Calculated properties

According to SevenNet-0 (machine-learned potential), B4AlNSb4 (space group R3m) (remark: without LO-TO splitting) has a highest zone-center phonon frequency of 953 cm⁻¹.
At the SevenNet-l3i5 (machine-learned potential) level, As₂CSc₂Sr₂ (space group P-6m2) (remark: without LO-TO splitting) shows a highest zone-center phonon frequency of 461 cm⁻¹.
At the PET-OMat-S (machine-learned potential) level, the Cu-Al compound Cu₂Al₃ (space group P-3m1) (+0.8% isotropic strain within the (0001) plane) (remark: without LO-TO splitting) shows a highest zone-center phonon frequency of 341 cm⁻¹.
At the rVV10 level, SnGeS4 (space group P-3m1) (remark: without LO-TO splitting) shows a highest zone-center phonon frequency of 353 cm⁻¹.
At the GFN1-xTB (tight binding) level, aluminum indium gallium arsenide (Al₂InGa₃As₆) (space group P31m) (remark: without LO-TO splitting) shows a highest zone-center phonon frequency of 353 cm⁻¹.
According to MACE-MPA-0 (machine-learned potential), GeHfO₆Zr (space group P3m1) (remark: without LO-TO splitting) has a highest zone-center phonon frequency of 584 cm⁻¹.
According to MACE-MPA-0+D3(BJ) (machine-learned potential), mercury zinc sulfide (HgZnS₂) (space group P6₃mc) (+0.8% uniaxial strain parallel to [11-20]) (remark: without LO-TO splitting) has a highest zone-center phonon frequency of 327 cm⁻¹.
According to PET-MAD-S 1.6 (machine-learned potential), Ba₂CNa₂S (space group P-6m2) (remark: without LO-TO splitting) has a highest zone-center phonon frequency of 286 cm⁻¹.